Calculated properties

According to SevenNet-0 (machine-learned potential), NiPtAs2 (P-3m1) has a lowest zone-centre optic mode frequency (negative when imaginary) of 32.79 cm⁻¹.
At the SevenNet-l3i5 (machine-learned potential) level, trigonal HfNb₃CN₃ (P3m1, No. 156) shows a lowest zone-centre optic mode frequency (negative when imaginary) of 91.16 cm⁻¹.
At the LDA level, trigonal SnSeTe (P3̄m1, No. 164) shows a lowest zone-centre optic mode frequency (negative when imaginary) of 38.02 cm⁻¹.
According to PBEsol, orthorhombic Ta₂S₅ (Cmmm, No. 65) has a lowest zone-centre optic mode frequency (negative when imaginary) of -106.0 cm⁻¹.
According to r2SCAN+D3(BJ), BiAsTe2S (P2/m) (on the lattice of BiSbTe2S) has a lowest zone-centre optic mode frequency (negative when imaginary) of -78.37 cm⁻¹.
According to PBEsol, cubic Cs₂KAlCl₆ (Fm3̄m, No. 225) has a lowest zone-centre optic mode frequency (negative when imaginary) of 13.44 cm⁻¹, a mean electronic dielectric constant ε∞ of 2.786, a directionally averaged long-wavelength refractive index of 1.669 and a signed birefringence (nε − nω) of 0.000.
At the r2SCAN+D3(BJ) level, trigonal NbMoSSe₃ (P3m1, No. 156) shows a lowest zone-centre optic mode frequency (negative when imaginary) of 23.79 cm⁻¹.
According to HSE06, tetragonal Zr₃W₂ (I4/mmm, No. 139) (lattice parameters set to Ta₃W₂ values) has a lowest zone-centre optic mode frequency (negative when imaginary) of 65.64 cm⁻¹.